Calculated properties

[transition-state theory with Eckart tunneling on PW6B95-D3(BJ)//ωB97X-D3(BJ)] gas-phase protolysis Ti(N(CH3)2)4 + NH3 → Ti(N(CH3)2)3(NH2) + HN(CH3)2 (remark: the same calculation in ωB97M-V missed its lab check on rates): common logarithm of the high-pressure limiting rate coefficient in cm³ molecule⁻¹ s⁻¹ at 100 °C = -22.0, common logarithm of the high-pressure limiting rate coefficient in cm³ molecule⁻¹ s⁻¹ at 200 °C = -20.4, common logarithm of the high-pressure limiting rate coefficient in cm³ molecule⁻¹ s⁻¹ at 300 °C = -19.2, common logarithm of the high-pressure limiting rate coefficient in cm³ molecule⁻¹ s⁻¹ at 400 °C = -18.4
[transition-state theory with Eckart tunneling on CCSD(T)//ωB97X-D3(BJ)] protolytic elimination of HCl from ZrCl4 + CH3OH to form Zr(CH3O)Cl3 in the gas phase (remark: the same calculation in ωB97M-V missed its lab check on rates; its basis overbinds saddles with such heavy atoms, so the barrier is probably too low): common logarithm of the high-pressure limiting rate coefficient in cm³ molecule⁻¹ s⁻¹ at 100 °C = -13.9, common logarithm of the high-pressure limiting rate coefficient in cm³ molecule⁻¹ s⁻¹ at 200 °C = -13.9, common logarithm of the high-pressure limiting rate coefficient in cm³ molecule⁻¹ s⁻¹ at 300 °C = -13.8, common logarithm of the high-pressure limiting rate coefficient in cm³ molecule⁻¹ s⁻¹ at 400 °C = -13.7